tetragonal B₂Cu₂Ni₅Si (P4/mbm, No. 127); r2SCAN meta-GGA; D(E_F) 0.41 per eV per atom
hexagonal As₂Ni₂SrZr (P6₃/mmc, No. 194); r2SCAN meta-GGA; principal component of the electric field gradient at the strontium site -3.22 ×10²¹ V/m²; (V_xx − V_yy)/V_zz at the Sr site 0.00; Sr quadrupolar coupling constant C_Q (absolute value) 23.7 MHz; Sr NQR frequency ν_NQR (highest line) 3.96 MHz; principal component of the electric field gradient at the zirconium site 0.76 ×10²¹ V/m²; (V_xx − V_yy)/V_zz at the Zr site 0.00